Simulation summary

Ag2HgSiOTeSe2 (space group Cm, no. 8); hybrid DFT (HSE06); average distance from Te to its 4 nearest neighbors: 2.711 Å; average distance from Se to its 4 nearest neighbors: 2.597 Å
ordered BaCu2Te0.25Se1.75 (space group Pm, no. 6); DFT-PBEsol; average distance from Te to its 4 nearest neighbors: 2.596 Å; average distance from Se to its 4 nearest neighbors: 2.488 Å
CdHg6SeTe4S2 (space group Cm, no. 8); DFT (r2SCAN); average distance from Te to its 4 nearest neighbors: 2.830 Å; average distance from S to its 4 nearest neighbors: 2.598 Å
Au2HgSiSTeSe2 (space group Cm); DFT-PBEsol; average distance from Te to its 4 nearest neighbors: 2.741 Å
Cu2SnTe3 (space group Cc); DFT-PBEsol; average distance from Te to its 4 nearest neighbors: 2.637 Å
Pd3Te4 (space group C2/m, no. 12); DFT (r2SCAN); average distance from Te to its 4 nearest neighbors: 2.766 Å
ordered CuInTe0.5Se0.5S (space group P1, no. 1); DFT-PBEsol; average distance from Te to its 4 nearest neighbors: 2.669 Å
Cd2Zn4S2Te3Se (space group Cm, no. 8); hybrid DFT (HSE06); average distance from Te to its 4 nearest neighbors: 2.666 Å; average distance from Se to its 4 nearest neighbors: 2.512 Å
Cd5STeSe3 (space group Pm); DFT (r2SCAN); average distance from Te to its 4 nearest neighbors: 2.792 Å; average distance from Se to its 4 nearest neighbors: 2.660 Å
ordered Ir2Te2.25S0.75 (space group P1, no. 1); DFT-PBEsol; average distance from Te to its 4 nearest neighbors: 2.638 Å
Mg3S2Te (space group Cm, no. 8); hybrid DFT (HSE06); average distance from Te to its 4 nearest neighbors: 2.730 Å
Mg2Hg4S2Te3Se (space group Cm); DFT-PBEsol; average distance from Te to its 4 nearest neighbors: 2.777 Å; average distance from Se to its 4 nearest neighbors: 2.648 Å
Sn2GeTe4 (space group C2/m, no. 12); DFT-PBEsol; average distance from Te to its 4 nearest neighbors: 2.993 Å
Hg4Zn2Se3Te2S (space group Cm, no. 8); DFT (r2SCAN); average distance from Te to its 4 nearest neighbors: 2.775 Å; average distance from S to its 4 nearest neighbors: 2.542 Å